Simulation summary

gaseous SnCl4(thf), name: tetrachloro(tetrahydrofuran)tin; B2GP-PLYP-D3(BJ)//ωB97X-D3(BJ) (remark: not checked against measurements); vertical IP: 10.88 eV; adiabatic ionization potential (cation consists of loosely bound fragments): 9.59 eV; VEA: 0.95 eV; EA_ad (anion is a loosely bound fragment complex): 2.15 eV; VDE (fragmented anion, loosely held together): 3.91 eV
gaseous Mo(CO)5, name: pentacarbonylmolybdenum; B2GP-PLYP-D3(BJ)//ωB97X-D3(BJ) (remark: this method's mean absolute error is over its lab check's limit); adiabatic ionization energy: 8.41 eV
alpha-gallium mononitride, Sr-for-Ga substitution, net spin 2 μB at charge +1 and 1 μB at charge 0; DD-r2SCAN (remark: the carrier changes its orbital on the way; such barriers missed their lab check, and real ones can be far lower); Marcus barrier for hole capture in charge state 0: 0.00 eV
coincidence interface of IrAl(110) with O-terminated α-quartz SiO2(0001), matched at 10:6 surface cells, rotated by 0°, SiO2 strained by 1.4% and -0.6%; r2SCAN (remark: this method missed its lab check; an idealized interface; a lower structure may exist; the partner has distorted; the bare oxygen-rich face may have a lower form); W_adh: 5.23 J/m^2; work of separation for a clean split at the interface, with no atoms transferred between the faces: 6.38 J/m^2
amorphous InGaZnO4 quenched at 3 K/ps, In atom (neighbours O at 2.11, 2.12, 2.15, 2.22, 2.24 and 2.42 Å; nearest metal Zn at 2.93 Å; 4.68 Å from the defect) at an O vacancy (charge +1; the missing O was bonded to 1 Ga and 3 Zn; nearest metals Ga at 1.9 Å, Zn at 2.1 Å, Zn at 2.8 Å, Zn at 3.1 Å and Ga at 3.3 Å); HSE06 on r2SCAN geometries (remark: a learned potential made the glass; it may ionize in a larger cell; this form is never the stable one in HSE06); atomic s spin population ρs in the PAW sphere: 0.002 electrons; p-orbital spin population in the atom's PAW sphere: 0.001 electrons; l = 2 spin population in the atom's PAW augmentation sphere: 0.000 electrons
the reaction MoCl4* + H* → MoCl3* + HCl* on Mo/N-terminated β-Mo2N(001); rev-vdW-DF2 (remark: this method puts whole depositions too far uphill); reaction energy with each species adsorbed separately: 2.16 eV
amorphous Si3N4, surface groups: 4.3 NH2/nm² + 4.3 NH/nm², reaction N-H* + Hf(NMe2)4 → N-Hf(NMe2)3* + HNMe2 (Hf(NMe2)4 = tetrakis(dimethylamido)hafnium) at a full inhibitor layer of HCOOH (bound by HCOOH + NH2* → CHO2* + NH3; 4.3 per nm²), 1.16 nm² cell; rev-vdW-DF2//r2SCAN+rVV10 (remark: not checked against measurements; an unconfirmed saddle; its edge-sharing tetrahedra may be unusually reactive; one patch of a glass that a learned potential made; the slab has a lower form); energy of the transition state with respect to the separated reactants: -0.17 eV; activation barrier relative to the adsorbed state: 0.70 eV; shift of the transition-state energy by the inhibitor, inhibited less uninhibited surface, each at its best site: 0.47 eV
1,5-cyclooctadiene adsorbed on hydroxylated α-Al2O3(0001), with 15.3 bridging OH per nm², coverage 0.73 per nm², intact; ωB97M-V//r2SCAN+rVV10 (remark: not checked against measurements); adsorption energy (negative if bound): -0.77 eV
wurtzite-type Al0.67Sc0.33N(0001) capacitor with Al-terminated RuAl(001) electrodes at zero bias, 8 cation planes thick, ordered alloy with zigzag chains of the rarer cation, CsCl-type RuAl strained to fit the film, abrupt single-domain model; r2SCAN+rVV10 (remark: the same calculation in HSE06 missed its lab check; the electrode is strained by up to 5.5%); conduction-band offset from the electrode Fermi level (P away from the interface): 0.78 eV; φBn at the interface where P points from the film into the electrode: 0.82 eV; hole barrier height for polarization directed away from the interface: 2.53 eV; hole Schottky barrier height with polarization pointing toward the interface: 2.49 eV
van der Waals stack of 4 WS2 layers ordered AbA, BcB, CaC, AbA from the bottom up, sites lettered from the bottom, anions in capitals; LDA (remark: not checked against measurements; the LDA lacks long-range dispersion); interlayer binding energy per unit area per interface: 12.11 meV/Å^2
MoSi2 (C11b structure) with Si replaced by Cu at the (112)[1-10] STGB, 1.22 solute atoms per nm²; LAK + Landauer transport (remark: the same calculation in r2SCAN missed its lab check on pure metals' clean boundaries; may not be converged; sensitive to the cell, as the crystal has few channels); solute-induced increase in specific grain boundary resistance: 20.5 fΩ m²; AR: 36.9 fΩ m²; ⟨R⟩, average electron reflection probability: 81.1 %; Landauer–Büttiker conductance per unit area: 0.02197 ×10¹⁵ S/m²
elementary step CH3C(CH2)O* + O* → CH3C(CH)O* + OH* on Mo(110); r2SCAN+rVV10//rev-vdW-DF2 (remark: the same calculation in rev-vdW-DF2 missed its lab check); Ea relative to separately adsorbed reactants: 1.37 eV
the aqueous cleavage of the Si-Si bond of Si(SiH3)2(OH)-SiH3 (a cluster model of silicon) by HF, 4 further explicit waters, etchant at 1 mol/L, an alternative to the lowest path found, associative path; ωB97M-V/C-PCM//B3LYP-D4 (remark: this method missed its lab check); Gibbs energy of activation at 25 °C taken as the largest increase from the reactants or any preceding minimum: 106.3 kJ/mol
TiN(100) (clean surface), reaction [C4H9S]* + MoCl5 → Cl* + [C4H9S]MoCl4* at a full inhibitor layer of butanethiol (bound by BuSH → C4H9S* + ½ H2; 5.6 per nm²), 1.78 nm² cell, gas at 10 Pa; transition-state theory on r2SCAN+rVV10 (remark: not checked against measurements; from a constrained structure, not a true saddle; in the adsorbed product the ligand only bridges to the surface; other bonds change too; the reference layer relaxed to a lower form; the top may be a constrained point on the way into the layer; with estimated vibrations); log10 of the rate constant of the reverse reaction in s⁻¹ at 400 °C: 6.3
Ru(0001), with a quarter layer of O in hcp hollows (2×2), C atom (bonded to O and Ru of the surface) of reacted CF (split into CO (with O from the slab, on Ru) and F (on Ru)), coverage 0.99 per nm²; RPBE ΔSCF on r2SCAN+rVV10 geometries (remark: not checked against measurements; other products may be lower); C 1s binding energy shift relative to C bonded to 4 H in gas-phase CH4, with the work function of the adsorbate-free surface added: -0.38 eV
two-atom system of uncharged Mn and Xe in free space, lowest electronic state found, head-on collision, by centre-of-mass energy; scalar-relativistic LDA (remark: not checked against measurements); minimum internuclear distance at a collision energy of 1000 eV: 0.619 Å; minimum internuclear distance at a collision energy of 3000 eV: 0.4431 Å
two-atom system of uncharged Cu and Cs in free space, lowest electronic state found, relative to the separate atoms; scalar-relativistic LDA (remark: not checked against measurements); interaction energy ΔE_int at 0.8 Å: 438.1 eV; interaction energy ΔE_int at 0.9 Å: 262.5 eV; interaction energy ΔE_int at 1 Å: 159.6 eV; interaction energy ΔE_int at 1.1 Å: 99.26 eV; interaction energy ΔE_int at 1.2 Å: 62.95 eV; interaction energy ΔE_int at 1.3 Å: 40.30 eV
Si(111) slab with a single H atom adsorbed on every top-layer atom, band of the C-H stretch of CH2 bonded to C and N (the higher in wavenumber of 2 such; 3 modes per cell) at the reacting site after the step Si-H* + Hf(NEtMe)4 → Si-Hf(NEtMe)3* + HNEtMe, 1.2 nm² cell; PBEsol (remark: not checked against measurements; the product may have lower forms; rough, from few k-points); integrated IR absorption intensity per cell, summed over both in-plane polarisations: 27 km/mol
an adlayer of EtCp on Al-terminated RuAl(100), 1.07 nm² cell; RPBE//rev-vdW-DF2 (remark: not checked against measurements); average formation energy per adsorbate at a coverage of 0.9 nm⁻², relative to gas-phase CH4 and H2: 7.63 eV; average formation energy per adsorbate at a coverage of 1.9 nm⁻², relative to gas-phase CH4 and H2: 7.68 eV; average formation energy per adsorbate at a coverage of 2.8 nm⁻², relative to gas-phase CH4 and H2: 7.87 eV; average formation energy per adsorbate at a coverage of 3.7 nm⁻², relative to gas-phase CH4 and H2: 8.22 eV
decomposition of adsorbed Al(CH3CH(CH2)CH3)F to adsorbed AlF and CH3CH(CH2)CH3 on the aluminum-terminated (110) surface of γ-TiAl; r2SCAN+rVV10//rev-vdW-DF2 (remark: the same calculation in rev-vdW-DF2 missed its lab check; the slab's lower magnetic state isn't used; the top lies below the separated reactants or products); activation barrier relative to the adsorbed reactant: 0.55 eV
gas-phase reaction Al(OiPr)3 + H2O → Al(OH)(OiPr)2 + iPrOH; r2SCAN-D4//PBE0-D3(BJ) (remark: not checked against measurements; the saddle lies below the separated products; the reactants first form a complex; the barrier from the reactants' complex may be much higher); Δ‡H (one step, 298 K, from separated reactants): -72.2 kJ/mol
Mn at the Σ7 (111) twist grain boundary in fcc Cu, substituting for Cu, 0.86 solute atoms per nm²; PBEsol + Landauer transport (remark: the same calculation in r2SCAN missed its lab check on pure metals' clean boundaries; the solute changed the boundary's structure; the functionals differ widely on the added resistance; what a magnetic solute adds depends strongly on the functional; may not be converged); solute-induced increase in specific grain boundary resistance: 0.022 fΩ m²; AR: 0.128 fΩ m²; ⟨R⟩, average electron reflection probability: 12.5 %; Landauer–Büttiker conductance per unit area: 0.9762 ×10¹⁵ S/m²
elemental rhodium (No. 225), B interstitial migration; r2SCAN+rVV10 on rescaled r2SCAN geometries (remark: the same calculation in r2SCAN missed its lab check on diffusivities); migration barrier for 3D diffusion without ZPE correction: 2.24 eV; migration energy Em for three-dimensional diffusion including r2SCAN ZPE: 2.21 eV
monoclinic Hf0.5Zr0.5O2, space group P21/c, doped with strontium (3.12% of cation sites) and containing 1.56% compensating oxygen vacancies, clamped to the polar phase's (001) plane at 0% biaxial strain, in its own lowest orientation, one quasi-random Zr16Hf15SrO63 cell; r2SCAN+rVV10 (remark: not checked against measurements); pseudocubic short-axis length: 5.046 Å; median of the three pseudocubic lattice parameters: 5.262 Å; largest pseudocubic lattice parameter: 5.277 Å
amorphous In-Ga-Zn oxide (In:Ga:Zn = 2:1:1), In atom (with a share of the trapped electrons; neighbours O at 2.14, 2.19, 2.22, 2.29 and 2.53 Å; nearest metal Zn at 2.85 Å; 1.84 Å from the defect) at an O vacancy (charge 0; the missing O was bonded to 3 In and 1 Zn; nearest metals In at 1.8 Å, In at 2.0 Å, Zn at 2.1 Å, In at 2.6 Å and Ga at 3.3 Å); r2SCAN (remark: such values missed their lab check, which had only other elements; a learned potential made the glass); ¹¹⁵In NQCC (C_Q): -154 MHz; η (EFG): 0.47
hydrogen interstitial defect in a-Ga-Zn-O, Ga/Zn = 1/2, charge -1, as a hydroxyl whose O is bonded to Zn at 1.94 Å, Zn at 2.11 Å, with the next O 1.77 Å from H; r2SCAN (remark: a learned potential made the glass; this method's wavenumbers just missed their lab check); ν_O-H (harmonic): 3509 cm^-1; O-H bond length: 0.974 Å; net charge on H by Bader partitioning: 0.59 e
an O vacancy near the interface of SiO2 on the polar faces of GaN, 5.9 Å into the amorphous SiO2 from interface 2, the N face, (000-1), of GaN against SiO2, at a site bonded to 2 Si; HSE06 (remark: one site in one model); net spin magnetic moment in charge state +1: 1 μB; minimum silicon–silicon separation across the vacancy in the +1 charge state: 5.69 Å; Hirshfeld spin on the main spin-bearing atom, Si, q = +1: 0.67 μB
loss of one H atom from adsorbed NH3 to the Hf/N-terminated HfN(100) surface, leaving NH2* and H*; RPBE//rev-vdW-DF2 (remark: the program warned about an electronic state); activation barrier relative to the adsorbed reactant: 1.06 eV; transition-state energy referenced to the vapor-phase reactant: 0.48 eV
HBr/monoclinic HfO2(-111) adsorption system, bare surface, coverage 0.76 per nm², intact; RPA@PBEsol//r2SCAN+rVV10 (remark: not checked against measurements; at best metastable, as a reacted form is lower in r2SCAN+rVV10); adsorption energy (negative if bound): -0.40 eV
SiCl3F_ad → SiCl3_ad + F_ad on IrSi (011) (Si-terminated, axes b < a < c); RPBE//rev-vdW-DF2 (remark: the path may rise further; only an estimate, as no saddle converged; further bonds break past the saddle); transition-state energy referenced to the vapor-phase reactant: 1.32 eV
reactant adduct in the vapor-phase ligand-exchange step MoO2Br2 + Al(C2H5)3 → MoO2(C2H5)Br + Al(C2H5)2Br, singlet; r2SCAN-D4//ωB97X-D3(BJ) (remark: not checked against measurements); relative enthalpy ΔH at 298 K (isolated reactants taken as zero): -63.3 kJ/mol
initially bare NiAl(110), after adsorbing 13.0 N per nm², 0.92 nm² cell; r2SCAN+rVV10 (remark: a rebuilt layer, which a real surface needn't reach; from a provisional projection); avg. ICOHP(Ni–Al) before modification (intact back bonds, lifted surface Ni bound to 2 added N): -1.63 eV; average ICOHP of the intact Ni–Al back bonds after modification for a lifted surface Ni atom bonded to 2 added N: -1.12 eV